We ran RPBE//r2SCAN+rVV10 on the reaction Hf* + SiF4(g) → [1 Si in Hf's place]* + HfF4(g) at a top Hf atom (originally bonded to 5 O) on bare amorphous HfO2 (1.19 nm² cell) (remark: not checked against measurements; one patch of a glass that a learned potential made) and found that its reaction energy of the conversion is 0.52 eV.